DFT results

| Formula | Space group | Case | Functional | Surface formation energy [J m⁻²] |
|---|---|---|---|---|
| ScZr2NbFe8 | P3m1 | (11-21) surface | r2SCAN+rVV10 | 2.76 |
| CoMn₃ | P4/mmm | (110) facet | r²SCAN | 1.89 |